Computed values

| Formula | Space group | Functional | Remark | net magnetization [μB per atom] |
|---|---|---|---|---|
| CdAs2O6 | P-31m | r²SCAN | - | 0.0 |
| Ag2TeS3 | P-1 | r2SCAN+rVV10 | - | 0.0 |
| orthorhombic MgMnO2(OH)2 | Fdd2, No. 43 | GGA-PBE | - | 0.0 |
| tetragonal NdPtGe | I41md, No. 109 | GGA-PBE | 4f moments left out | 0.0 |
| wurtz-stannite Ag2HgGeS4 | Pmn21, No. 31 | r²SCAN | - | 0.0 |
| orthorhombic TlAuSe2 | Pmmm, No. 47 | HSEsol | - | 0.0 |
| CaTi(BO3)2 | R-3 | r2SCAN+rVV10 | - | 0.0 |
| hexagonal GdAsTe | P-62m, No. 189 | GGA-PBE | - | 0.0 |
| cubic GdPt6Pb | Fm-3m, No. 225 | r²SCAN | - | 0.9 |
| monoclinic Li3(BF4)F2 | C2, No. 5 | HSE | - | 0.0 |
| orthorhombic Mn2RhSe4 | Imma, No. 74 | r2SCAN+rVV10 | - | 0.0 |
| perovskite BaHfS3 | - | r²SCAN | - | 0.0 |